## heavily silicon-doped β-Ga2O3 (C2/m) with dopants occupying 8.33% of the gallium sites (3.2×10²¹ atoms/cm³), neutral dopant in a periodic supercell, site coordinated by 4 O, undoped r2SCAN lattice parameters, without SOC
TASK on r²SCAN geometries results
remark: not checked against measurements
EF − E_CBM: 1.778 eV